Calculated properties

Formula  Space group  System  Method  Result
TaNb2In  No. 13  2/2 superlattice  r2SCAN meta-GGA  mean distance from Ta to its 6 nearest neighbours 2.992 Å; mean distance from In to its 6 nearest neighbours 3.051 Å
CuPN2  No. 122  -  RPA@r²SCAN  energy of formation -0.20 eV per atom